DFT results

monoclinic yttrium oxide by hybrid DFT (HSE06) => computed band gap 5.63 eV; vs lab value: Y2O3 (cubic, Ia-3): band gap = 5.6 eV
K2Sb4O11 in Pmma by hybrid DFT (HSE06) => computed band gap 3.66 eV
RaSiP2 in C2/c by r2SCANh => computed band gap 1.63 eV
iridium diarsenide (IrAs2) in Fdd2 by hybrid DFT (HSE06) => computed band gap 0.93 eV; vs lab value: IrAs2 (P21/c): optical gap = 1.0 eV (298 K, approximate)
Ag4Si5O12 in I-4 by DFT (r2SCAN) => computed band gap 3.25 eV
Rh2O3(II)-type indium oxide by r2SCAN+rVV10 => computed band gap 1.60 eV; vs lab value: In2O3 (cubic, Ia-3): band gap = 2.6 eV (indirect, forbidden)
NaBaBi(BO3)2 in P-1 by hybrid DFT (HSE06) => computed band gap 4.77 eV
ilmenite-type magnesium metastannate in R-3 by hybrid DFT (HSE06) => computed band gap 4.59 eV; vs lab value: MgSnO3 (phase not stated): optical gap = 3.38 eV (film, direct allowed, spray-deposited from 1:1 Mg:Sn solution, annealed at 500 C, Tauc plot)